r2SCAN+rVV10 predicts that Na6CdI8 (Fm-3m) has a mean Bader charge (Na) of 0.87 e, a mean Bader charge (Cd) of 0.92 e and a mean Bader charge (I) of -0.76 e.

r2SCAN+rVV10 gives Fr2LiCmI6 (Fm-3m) a mean Bader charge (Fr) of 0.85 e, a mean Bader charge (Li) of 0.91 e, a mean Bader charge (Cm) of 1.78 e and a mean Bader charge (I) of -0.73 e.

r2SCAN+rVV10 predicts that C11H19NO4 (P1) has a mean Bader charge (C) of 0.45 e, a mean Bader charge (H) of 0.06 e, a mean Bader charge (O) of -1.23 e and a mean Bader charge (N) of -1.24 e.

r2SCAN+rVV10 gives InTl3K2Br6 (C2/m) a mean Bader charge (K) of 0.84 e, a mean Bader charge (Tl) of 0.67 e, a mean Bader charge (In) of 0.72 e and a mean Bader charge (Br) of -0.73 e.

r2SCAN+U gives PdNiLiF6 (P42nm) a mean Bader charge (Li) of 0.92 e, a mean Bader charge (Ni) of 1.53 e, a mean Bader charge (Pd) of 1.62 e and a mean Bader charge (F) of -0.68 e.

r2SCAN+rVV10 predicts that C4H12N18O4Zn (P21/c) has a mean Bader charge (Zn) of 1.39 e, a mean Bader charge (C) of 1.62 e, a mean Bader charge (O) of -1.25 e, a mean Bader charge (N) of -0.56 e and a mean Bader charge (H) of 0.61 e.

r2SCAN meta-GGA predicts that Os2Tb (P63/mmc) has a mean Bader charge (Tb) of 1.54 e and a mean Bader charge (Os) of -0.77 e.

r2SCAN meta-GGA predicts that WTbB4 (Pbam) has a mean Bader charge (Tb) of 1.65 e, a mean Bader charge (W) of 0.81 e and a mean Bader charge (B) of -0.61 e.

r2SCAN+rVV10 predicts that Ba2AsSe4 (P21/m) has a mean Bader charge (Ba) of 1.47 e, a mean Bader charge (As) of 0.49 e and a mean Bader charge (Se) of -0.86 e.

r2SCAN meta-GGA gives GdNi3 (R-3m) a mean Bader charge (Gd) of 1.38 e and a mean Bader charge (Ni) of -0.46 e.

r2SCAN meta-GGA gives BaIrAl3 (Pm-3m) a mean Bader charge (Ba) of 0.88 e, a mean Bader charge (Ir) of -4.91 e and a mean Bader charge (Al) of 1.34 e.

r2SCAN meta-GGA predicts that Al3Cu2CoZr2Hf (Amm2) has a mean Bader charge (Hf) of 1.45 e, a mean Bader charge (Zr) of 1.46 e, a mean Bader charge (Co) of -3.22 e, a mean Bader charge (Cu) of -2.23 e and a mean Bader charge (Al) of 1.10 e.

r2SCAN meta-GGA predicts that Ir2TiZr2 (Immm) has a mean Bader charge (Zr) of 1.60 e, a mean Bader charge (Ti) of 1.16 e and a mean Bader charge (Ir) of -2.18 e.

r2SCAN+rVV10 gives GaNa2RbP2 (Ibam) a mean Bader charge (Rb) of 0.73 e, a mean Bader charge (Na) of 0.82 e, a mean Bader charge (Ga) of 0.69 e and a mean Bader charge (P) of -1.53 e.

r2SCAN meta-GGA predicts that Sn4AgPd3La2 (P-4m2) has a mean Bader charge (La) of 1.59 e, a mean Bader charge (Pd) of -0.96 e, a mean Bader charge (Ag) of -0.48 e and a mean Bader charge (Sn) of 0.05 e.

r2SCAN meta-GGA gives pyrite-type CdS2 a mean Bader charge (Cd) of 1.01 e and a mean Bader charge (S) of -0.50 e.